Compound	Symmetry	Functional	Energy of formation [eV/atom]
Ag2BrClF	C2/m	r2SCAN+rVV10	-0.75
ScMgZn11	C2/m	r²SCAN	-0.13
TaPd6Zn	P4/mmm	r²SCAN	-0.48
Zn2Ga8Sn	Cmmm	r²SCAN	0.12